ordered W0.5Mo0.5O3 in P4/n, no. 85, Va_Mo^0 center, simulation box of 32 atoms | DFT-r2SCAN | total spin magnetic moment of the cell: 6 μB
Ga2CS in P3m1, no. 156, Va_Ga^0 center (3-fold site), +2% biaxial epitaxial strain on (0001) (ordered-phase indexing), 36-atom simulation cell | DFT-PBE (remark: doubtful) | total spin magnetic moment of the cell: 0.500 μB | maximum site-projected spin moment: 0.043 μB